Relaxed structures from a DFT study of these cases:
- hydridodimethylaluminium adsorbed on a full inhibitor layer of butanethiol (bound by BuSH → C4H9S* + ½ H2; 5.6 per nm²) on bare TiN(100)
- the reaction [C4H9S]* + AlHMe2 → Me* + [C4H9S]AlHMe (AlHMe2 = hydridodimethylaluminium) at a full inhibitor layer of butanethiol (bound by BuSH → C4H9S* + ½ H2; 5.6 per nm²) on bare TiN(100)
- the reaction AlHMe2 → C2H6Al* + H* (by C-H scission, on the surface's metal atoms; AlHMe2 = hydridodimethylaluminium) at a full inhibitor layer of butanethiol (bound by BuSH → C4H9S* + ½ H2; 5.6 per nm²) on bare TiN(100)
- hydridodimethylaluminium adsorbed on a full inhibitor layer of butanethiol (bound by BuSH → C4H9S* + ½ H2; 5.6 per nm²), less one molecule per cell, on bare TiN(100)
- the reaction AlHMe2 → C2H6Al* + H* (by C-H scission, on the surface's metal atoms; AlHMe2 = hydridodimethylaluminium) at a full inhibitor layer of butanethiol (bound by BuSH → C4H9S* + ½ H2; 5.6 per nm²), less one molecule per cell, on bare TiN(100)
- the reaction [C4H9S]* + AlHMe2 → Me* + [C4H9S]AlHMe (AlHMe2 = hydridodimethylaluminium) at a full inhibitor layer of butanethiol (bound by BuSH → C4H9S* + ½ H2; 5.6 per nm²), less one molecule per cell, on bare TiN(100)

They can include metastable forms and reference structures, such as a clean host or a free molecule. Learned potentials proposed many of the starting structures, and made any amorphous part.

A slab (C33H75N80S8Ti80), relaxed in r2SCAN+rVV10 with the first 80 atoms held:
276
Lattice="13.3585 0 0 0 13.3585 0 0 0 30" pbc="T T F"
N 0 0 6
N 6.679 0 6
Ti 4.676 0.668 6
Ti 11.355 0.668 6
N 2.672 1.336 6
N 9.351 1.336 6
Ti 0.668 2.004 6
Ti 7.347 2.004 6
N 5.343 2.672 6
N 12.023 2.672 6
Ti 3.34 3.34 6
Ti 10.019 3.34 6
N 1.336 4.008 6
N 8.015 4.008 6
Ti 6.011 4.676 6
Ti 12.691 4.676 6
N 4.008 5.343 6
N 10.687 5.343 6
Ti 2.004 6.011 6
Ti 8.683 6.011 6
N 0 6.679 6
N 6.679 6.679 6
Ti 4.676 7.347 6
Ti 11.355 7.347 6
N 2.672 8.015 6
N 9.351 8.015 6
Ti 0.668 8.683 6
Ti 7.347 8.683 6
N 5.343 9.351 6
N 12.023 9.351 6
Ti 3.34 10.019 6
Ti 10.019 10.019 6
N 1.336 10.687 6
N 8.015 10.687 6
Ti 6.011 11.355 6
Ti 12.691 11.355 6
N 4.008 12.023 6
N 10.687 12.023 6
Ti 2.004 12.691 6
Ti 8.683 12.691 6
Ti 0 0 8.112
Ti 6.679 0 8.112
N 4.676 0.668 8.112
N 11.355 0.668 8.112
Ti 2.672 1.336 8.112
Ti 9.351 1.336 8.112
N 0.668 2.004 8.112
N 7.347 2.004 8.112
Ti 5.343 2.672 8.112
Ti 12.023 2.672 8.112
N 3.34 3.34 8.112
N 10.019 3.34 8.112
Ti 1.336 4.008 8.112
Ti 8.015 4.008 8.112
N 6.011 4.676 8.112
N 12.691 4.676 8.112
Ti 4.008 5.343 8.112
Ti 10.687 5.343 8.112
N 2.004 6.011 8.112
N 8.683 6.011 8.112
Ti 0 6.679 8.112
Ti 6.679 6.679 8.112
N 4.676 7.347 8.112
N 11.355 7.347 8.112
Ti 2.672 8.015 8.112
Ti 9.351 8.015 8.112
N 0.668 8.683 8.112
N 7.347 8.683 8.112
Ti 5.343 9.351 8.112
Ti 12.023 9.351 8.112
N 3.34 10.019 8.112
N 10.019 10.019 8.112
Ti 1.336 10.687 8.112
Ti 8.015 10.687 8.112
N 6.011 11.355 8.112
N 12.691 11.355 8.112
Ti 4.008 12.023 8.112
Ti 10.687 12.023 8.112
N 2.004 12.691 8.112
N 8.683 12.691 8.112
N 6.688 0.009 10.244
Ti 4.686 0.685 10.226
Ti 11.376 0.681 10.232
N 2.673 1.342 10.249
Ti 0.645 1.994 10.228
Ti 7.354 2.049 10.243
Ti 10.018 3.312 10.249
Ti 3.369 3.356 10.238
Ti 6.015 4.636 10.234
Ti 12.677 4.672 10.225
N 10.678 5.338 10.242
Ti 1.987 6.016 10.221
Ti 8.67 5.985 10.229
N 6.672 6.671 10.241
Ti 4.666 7.35 10.219
Ti 11.339 7.359 10.215
Ti 0.68 8.694 10.226
Ti 7.343 8.692 10.206
Ti 3.325 10.012 10.228
Ti 10.03 10.02 10.223
Ti 6.011 11.341 10.206
Ti 12.677 11.355 10.239
Ti 2.02 12.677 10.22
Ti 8.696 12.687 10.224
N 9.353 1.327 10.279
N 5.346 2.667 10.266
N 12.021 2.676 10.26
N 1.336 4.002 10.252
N 8.022 4.009 10.252
N 4.005 5.349 10.275
N 13.345 6.685 10.258
N 2.67 8.007 10.268
N 9.337 8.012 10.254
N 12.027 9.347 10.269
N 5.332 9.354 10.254
N 1.329 10.694 10.266
N 8.023 10.68 10.258
N 4.018 12.02 10.266
N 10.688 12.031 10.269
N 0.012 13.347 10.282
Ti 6.684 -0.001 12.23
Ti 2.695 1.341 12.243
Ti 10.671 5.34 12.233
Ti 6.675 6.688 12.224
N 7.276 8.664 12.248
N 6.072 11.373 12.238
N 8.623 12.646 12.244
N 4.681 0.643 12.333
N 11.42 0.675 12.265
N 0.703 1.987 12.33
Ti 1.307 4.02 12.251
N 6.002 4.685 12.343
N 12.677 4.714 12.323
N 1.925 5.992 12.278
N 11.274 7.324 12.264
N 4.72 7.388 12.255
N 0.72 8.716 12.264
N 3.279 9.992 12.291
N 10.065 10.045 12.282
Ti 8.031 10.634 12.335
N 12.624 11.326 12.29
N 2.082 12.712 12.258
Ti 9.379 1.315 12.382
N 7.374 1.998 12.378
N 10.028 3.325 12.395
N 3.327 3.356 12.368
Ti 3.998 5.353 12.39
N 8.674 6.031 12.352
Ti 13.341 6.702 12.364
Ti 2.688 7.974 12.362
Ti 9.341 8.031 12.366
Ti 12.031 9.322 12.355
Ti 5.325 9.393 12.367
Ti 1.337 10.712 12.38
Ti 4.037 11.994 12.367
Ti 10.663 12.045 12.381
Ti 0.028 13.326 12.4
Ti 5.336 2.674 12.51
Ti 12.065 2.662 12.481
Ti 8.024 4.001 12.561
S 10.052 0.036 14.534
S 3.636 6.608 14.527
S 12.961 7.941 14.515
S 8.894 9.177 14.547
S 4.959 10.777 14.527
S 0.898 12.068 14.527
C 8.06 4.256 14.677
H 7.73 12.701 14.659
H 2.853 2.416 14.789
S 12.656 2.656 14.786
H 6.739 8.115 14.771
S 5.269 2.498 14.877
H 3.562 0.785 14.972
H 7.137 4.742 15.012
H 8.912 4.87 14.987
H 1.479 5.656 15.027
H 10.796 6.988 14.98
H 12.031 11.262 14.985
H 2.787 9.918 15.132
H 8.128 3.288 15.183
C 3.628 1.83 15.307
C 7.632 8.184 15.409
C 8.561 12.77 15.377
H 10.945 4.203 15.513
C 11.732 7.085 15.547
H 8.033 7.173 15.528
H 10.397 2.528 15.554
C 2.423 5.748 15.578
C 12.939 11.389 15.586
H 12.116 6.08 15.747
C 3.73 10.07 15.669
H 8.762 11.747 15.707
C 11.234 3.187 15.796
H 2.809 4.742 15.768
H 13.256 10.391 15.899
H 4.099 9.084 15.961
H 7.978 1.315 16.192
H 12.395 13.285 16.432
C 8.17 0.296 16.547
H 11.039 8.812 16.605
H 6.737 9.724 16.603
H 3.132 11.925 16.579
H 6.088 13.129 16.583
H 1.256 2.082 16.672
H 1.859 7.515 16.652
C 3.397 1.909 16.813
C 11.49 7.843 16.843
C 7.245 8.765 16.76
C 12.66 12.282 16.783
H 1.826 0.451 16.893
C 2.206 6.501 16.881
H 5.48 7.547 16.932
C 3.515 10.947 16.893
H 3.587 2.937 17.144
H 10.64 11.598 17.057
H 9.013 0.354 17.244
C 1.993 1.483 17.217
H 4.141 1.284 17.317
C 11.546 3.119 17.283
H 0.236 5.75 17.279
H 9.643 6.849 17.325
H 12.455 8.051 17.321
H 8.152 8.979 17.337
C 6.935 13.14 17.278
H 3.167 6.605 17.401
H 1.581 10.141 17.375
H 4.477 11.128 17.387
H 0.214 12.385 17.38
H 11.992 2.145 17.516
H 12.307 3.867 17.536
C 6.348 7.814 17.546
H 7.099 12.099 17.582
H 6.888 6.876 17.724
C 11.546 11.724 17.662
H 9.778 4.235 17.807
C 1.201 5.81 17.793
C 10.601 7.074 17.81
C 2.543 10.3 17.876
H 9.6 2.505 17.956
H 1.514 4.774 17.966
H 11.066 6.107 18.032
H 11.824 10.721 18.009
C 10.298 3.329 18.136
H 2.912 9.303 18.144
H 6.43 1.673 18.2
H 10.966 0.263 18.535
C 6.608 0.636 18.495
C 1.758 1.611 18.716
H 5.338 9.339 18.71
C 5.893 8.41 18.871
H 9.902 8.808 18.914
H 1.954 12.122 18.893
C 11.255 12.618 18.86
H 5.716 0.276 19.013
H 0.762 1.259 18.995
H 1.841 2.653 19.039
H 0.732 7.573 18.967
C 1.033 6.533 19.123
C 10.363 7.836 19.108
C 2.34 11.129 19.135
H 7.435 0.629 19.21
H 2.491 1.034 19.286
H 5.244 7.725 19.42
H 6.749 8.644 19.509
H 10.445 12.221 19.475
H 12.139 12.72 19.495
C 10.623 3.422 19.62
H 11.307 8.019 19.628
H 0.276 6.056 19.75
H 1.972 6.545 19.683
H 3.284 11.265 19.67
H 11.282 4.271 19.823
H 9.709 7.283 19.784
H 1.634 10.654 19.819
H 11.135 2.521 19.966
H 9.722 3.548 20.223

A molecule (AlC5H13S), relaxed in r2SCAN+rVV10:
20
AlC5H13S
C 1.702 0.468 1.469
C 0.915 1.657 0.935
C 1.039 1.845 -0.574
C 0.568 0.663 -1.412
S -1.233 0.336 -1.201
H 1.32 -0.479 1.08
H 2.756 0.534 1.19
H 1.648 0.417 2.557
H 1.26 2.572 1.424
H -0.142 1.549 1.194
H 0.485 2.738 -0.878
H 2.09 2.025 -0.831
H 1.125 -0.243 -1.17
H 0.717 0.87 -2.471
Al -1.288 -1.726 -0.524
H 0.108 -2.463 -0.372
C -3.005 -2.553 -0.161
H -3.192 -3.383 -0.848
H -3.036 -2.975 0.847
H -3.837 -1.853 -0.255
